Simulation summary

Q: What does PBEsol give for Co1 Ni1 Si2 (No. 4)?
A: The electronic density of states near the Fermi level (within about 0.2 eV) is 0.406 states/eV per atom.

Task: estimate the PBEsol result for the (10-10) surface of VMoN2 (P-3m1) (9.6 Å film).
Answer: electronic density of states near the Fermi level (within about 0.2 eV) 0.500 states/eV per atom

Task: estimate the LDA result for a sheet of VSSe (P3m1) (3 layers).
Answer: electronic density of states near the Fermi level (within about 0.2 eV) 0.802 states/eV per atom

Task: estimate the PBE result for Ge1 Ni1 Pd1(100) surface (No. 129) (5.5 Å film).
Answer: electronic density of states near the Fermi level (within about 0.2 eV) 0.509 states/eV per atom

Q: What does PBE give for the (10-10) surface of MnPtTe2 (P-3m1) (3.7 Å film) (remark: doubtful)?
A: The electronic density of states near the Fermi level (within about 0.2 eV) is 0.309 states/eV per atom and the spin polarization P close to the Fermi level is -21.04 %.

Q: What does PBE+rVV10L give for the (010) surface of PtNiGe2 (P21/m) (3.6 Å film)?
A: The electronic density of states near the Fermi level (within about 0.2 eV) is 0.499 states/eV per atom.

Q: What does PBE+D3(BJ) give for rock-salt LuS(110) surface (7.5 Å film)?
A: The electronic density of states near the Fermi level (within about 0.2 eV) is 0.455 states/eV per atom.

Task: estimate the PBEsol result for Co1 Ir1 Ni1 Si6(11-20) surface (No. 156) (7.7 Å film).
Answer: electronic density of states near the Fermi level (within about 0.2 eV) 0.354 states/eV per atom

Task: estimate the r2SCAN+D3(BJ) result for β-LiPb(110) surface (No. 221) (7.4 Å film).
Answer: electronic density of states near the Fermi level (within about 0.2 eV) 0.306 states/eV per atom

Task: estimate the PBE result for a (100) film of Ag2NiSn (about 9 Å thick (on the ordered crystal's own axes), with Au for the outermost Ni).
Answer: electronic density of states near the Fermi level (within about 0.2 eV) 0.431 states/eV per atom

Q: What does PBE give for C2 N3 Ti5(100) surface (No. 12) (13.1 Å film)?
A: The electronic density of states near the Fermi level (within about 0.2 eV) is 0.456 states/eV per atom.

Task: estimate the PBEsol result for the (111) surface of PtAg3 (Pm-3m) (4.6 Å film) (remark: doubtful).
Answer: electronic density of states near the Fermi level (within about 0.2 eV) 0.369 states/eV per atom